We ran r2SCAN+U on Ba2CoRuO6 (P-3m1) and found that its formation energy from the elements is -2.10 eV atom⁻¹.